Computed values

crystal  symmetry  case  theory  IP [eV]
Br3 Cs1 Sr1 (1 0 0)  No. 62  4.2 Å slab  HSE06@PBE  6.97
Ba2 Si1 (1 1 1)  No. 225  9.3 Å slab  DFT (r2SCAN)  2.01
Ge1 Si4 Sn1 (11-20)  No. 156  H-terminated 8.1 Å slab  DFT-LDA  4.77
O3-type NaCrS2 (11-20)  -  5.3 Å slab  DFT (r2SCAN)  4.10